[r2SCAN] LaY2S3 (No. 71): ΔH_f = -2.3 eV/atom
[r2SCAN+rVV10] Ba4SrCl10 (I4/m): number of electrons in occupied 5p states per Ba atom = 6.0, occupied Ba 5p band center relative to the valence band maximum = -10.23 eV, number of electrons in occupied 3p states per Cl atom = 5.8, occupied Cl 3p band center relative to the valence band maximum = -0.99 eV